DFT results

Pb2Ag2Bi2Se3S3 [Pm] | DFT (r2SCAN) | Pb-site bond length averaged over the 10 nearest neighbours 3.302 Å